Computed values

Task: estimate the PET-OMat-S+D3(BJ) (machine-learned potential) result for ordered GaTe₀.₅Se₀.₅ (P3m1).
Answer: lowest zone-center optical phonon frequency (negative if imaginary) 20.02 cm-1

Q: What does DFT-PBEsol give for Sc₄SnGeSe₂ (P2/m)?
A: The E_form is -1.2 eV per atom.

Q: What does DFT-PBEsol give for ZrMoN₂ (R3̄m)?
A: The mean atomic volume is 11 Å³ per atom.

Task: estimate the r²SCAN+rVV10 result for YInCl6 (C2).
Answer: mean atomic volume 28 Å³ per atom